Se substituting for S in AgCuS (space group Cmcm) (1 in 8) was studied in r2SCAN+D3(BJ)+SOC (remark: doubtful: it includes the strain energy of another functional's geometry), where its substitution energy equals 0.37 eV.

Within optPBE-vdW, a ZrPt₇Si₂(100) slab (space group I4/mmm, #139) (4.0 Å film) (remark: doubtful: it includes the strain energy of another functional's geometry) is found to have a surface energy per unit area of 1.91 J m⁻².